DFT results

We ran r²SCAN on the (1 0 0) Ge1 Pd1 Pt1 surface (space group I-4m2) (d_slab = 7.9 Å) and found that its theoretical band gap is 0.00 eV.
We ran r²SCAN on AlNbO4 (space group C2/c) and found that its theoretical band gap is 3.11 eV.
We ran HSE06 on the (11-20) surface of SrGeTeO6 (space group P312) (10.2 Å film) and found that its theoretical band gap is 3.66 eV.
When the (1 0 0) Ag1 Al2 Cu1 S4 surface (space group I-42m) (d_slab = 13.3 Å) is calculated with GGA-PBEsol, the theoretical band gap is 0.72 eV.
We ran HSE06 on the (1 1 0) Ga1 Mg1 Nb1 Os1 surface (space group F-43m) (d_slab = 15.5 Å) and found that its theoretical band gap is 0.00 eV.
We ran HSE06 on the (1 0 0) Bi1 Ru1 Sb1 surface (space group P21/c) (d_slab = 11.4 Å) and found that its theoretical band gap is 0.00 eV.
When B2 Ru1 Ti2 (space group P4/mbm) is calculated with HISS, the theoretical band gap is 0.00 eV.
When a slab cut parallel to the (11-20) plane of Fe1 O2 Pt1 (ca. 8 Å thick, in the ordered crystal's own setting) is calculated with HSE06, the theoretical band gap is 0.00 eV.
We ran LDA on Au1 Cu1 Zn2 (space group Pmmn) and found that its theoretical band gap is 0.00 eV.
When Cd5 Ru1 Zn1 (space group Immm) is calculated with r2SCAN+SOC, the theoretical band gap is 0.00 eV.
When the (1 1 0) Co1 Ru3 Si5 W1 surface (space group P4mm) (d_slab = 8.2 Å) is calculated with r²SCAN, the theoretical band gap is 0.00 eV.
When Ag4 Sb1 Se4 (space group C2/m) is calculated with rMS-RPBEl, the theoretical band gap is 0.00 eV.